BEEF-vdW run on Ru4Zn2SnGe (space group P4/mmm), neutral Zn-on-Ge antisite, 32-atom cell, from the pure elements (remark: doubtful: it includes the strain energy of another functional's geometry) finished: formation energy = 1.02 eV
BLYP run on CoAl6Si2 (space group P31m), Ni at the Si position, site fraction 1/12 (remark: doubtful: it includes the strain energy of another functional's geometry) finished: substitution energy = -1.73 eV
revTPSS run on In4NPAs2 (space group Pmm2) (remark: doubtful: it includes the strain energy of another functional's geometry) finished: formation energy = 0.00 eV/atom
r2SCAN+D3(BJ) run on Sr2OBr2 (space group Ibam), P substituting for O, 1 in 6 (remark: doubtful: differences from other cells or methods may come from unequal k-meshes, smearings or other settings) finished: largest spin moment on one atom = 0.634 μB
HSE06 run on Zr2AlC (space group R-3m), neutral antisite Zr on the Al sublattice, 28-atom simulation cell, with respect to the elemental phases (remark: doubtful: it includes the strain energy of another functional's geometry) finished: formation energy = 1.46 eV
r2SCAN run on Zr2N2O (space group I4/mmm), neutral native Zr interstitial, supercell of 25 atoms (remark: doubtful: the moment doesn't fit the electron count, so bands are partly filled on this k-mesh) finished: net spin moment of the cell = 1.397 μB, largest spin moment on one atom = 0.414 μB
HSE06 run on gamma-Mg2GeO4, B at the Ge position, site fraction 1/8 (remark: doubtful: the cells may be in different spin or electronic states, so their differences needn't come from the stated change) finished: calculated widest gap near the Fermi level = 3.889 eV, calculated gap between filled and empty levels = 0.723 eV [experimental value: Mg2GeO4 (spinel, Fd-3m): optical gap 5.1 eV (film, spectroscopic ellipsometry)]
PBEsol run on WPd2Pt6 (space group Immm) finished: volume = 14.9 Å³/atom
r2SCAN run on MgCd5S2Se4 (space group Cm) finished: formation energy = -0.90 eV/atom
MS1 run on hexagonal MoTe2, P at the Mo position, site fraction 1/8 (remark: doubtful: it includes the strain energy of another functional's geometry) finished: substitution energy = 3.12 eV
HSE06 run on PdAuBi4(010) surface (space group P2_1/c), 10.2 Å slab finished: calculated band gap = 0.00 eV
HSE06 run on Rb2GeAs2 (space group Ibam), neutral As-site vacancy, supercell of 30 atoms finished: calculated widest gap near the Fermi level = 0.807 eV, calculated gap between filled and empty levels = 0.807 eV, net spin moment of the cell = 1 μB, largest spin moment on one atom = 0.176 μB
r2SCAN run on ordered CaAlSi0.5Ge0.5O4F (space group C2) finished: formation energy = -3.20 eV/atom
r2SCAN run on La2AsTe (space group R-3m), neutral H interstitial, 28-atom cell finished: density of states within about 0.4 eV of the Fermi level = 0.374 states/eV per atom
PET-OMat-S (machine-learned potential) run on CaPb4Te4Se (space group I4/m) finished: bulk modulus = 38 GPa
SevenNet-0 (machine-learned potential) run on Sr3Bi2O(110) surface (space group Cmcm), 7.5 Å slab finished: surface energy = 0.43 J/m2